Calculations on Ta2CSi (R-3m, #166) with PET-OMat-S (machine-learned potential) yield a cell volume per atom of 14.1 Å³ per atom.
With PBEsol, we obtain for Ni2Cu3Ag3 (P-6m2) a theoretical bandgap energy of 0.00 eV.
Calculations on CrBr3 (R-3, #148) (-1% biaxial strain in the (0001) plane) with rev-vdW-DF2 (remark: doubtful) yield a m_e* of 1.68 m_0.
With Stillinger-Weber (force field), we obtain for a sheet of WTe2 (-1.5% biaxial strain in its plane) a strain energy E_s of 5.513 meV/atom and an average in-plane stress σ_2D (+ tensile, − compressive) of -1.644 N/m.
With r2SCAN, we obtain for WNbS3Se (P3m1) an electronic density of states near the Fermi level (within about 0.2 eV) of 0.438 states/eV per atom.
With PBEsol, we obtain for Sr2TiNbO6 (P4/mmm) an E_form of -3.11 eV/atom.
With PBEsol, we obtain for Ru2Ir5Co5 (P3m1, #156) (-0.75% biaxial strain in the (0001) plane) a cell parameter a of 2.637 angstrom, a unit cell dimension c of 24.84 angstrom, a mass per unit volume of 16.18 g/cc, an average nearest-neighbor distance ⟨d_NN⟩ of 2.525 angstrom, a shortest Ir nearest-neighbour distance of 2.552 angstrom and a longest Ir–neighbour distance in the first coordination sphere of 2.722 angstrom.
Calculations on hcp Ir (P63/mmc, #194) (-2% biaxial strain in the (0001) plane) with SevenNet-0 (machine-learned potential) yield a strain energy E_s of 13.99 meV/atom and an average in-plane stress (tensile positive) of -8.266 GPa.